- V_O + 2 F near the a-HfO2/a-InGaZnO4 interface, 5.7 angstroms inside the HfO2 (amorphous) from interface 1: HSE06 (remark: one site in one model; a lower structure may be missing; includes a wider rearrangement of the stack; not checked against measurements) binding energy (positive if bound) relative to 2 separate atoms of interstitial F 5.5 Å into the amorphous HfO2 (Fermi level at the VBM of amorphous InGaZnO4) 3.98 eV